compound; system; functional; remark; net Ru deposition per ALD cycle at 100 °C [atoms/nm²]
thermal ALD of Ru on Ru(0001) from Ru(dmbd)(CO)3, then O2, then CH3OH; doses: 10 Pa for 2 s then 100 Pa for 10 s then 100 Pa for 10 s, with 5 s purges, dmbd: 2,3-dimethylbutadiene; a mean-field microkinetic model on r2SCAN+rVV10//rev-vdW-DF2 (worse than guessing on published processes); "this model missed its lab check; the model has no sink for the precursor's carbon, so any that stays limits growth; no growth of Ru, with solid RuO2 favoured; that may be false, as this functional puts deposition too far uphill"; 0.00